Computed values

| Formula | Symmetry | Case | Theory | Remark | Substitutional energy [eV] |
|---|---|---|---|---|---|
| TiMo2Al | F-43m | Ga substituting for Al, 1 in 16 | OFR2 | doubtful: it includes the strain energy of another functional's geometry | 0.09 |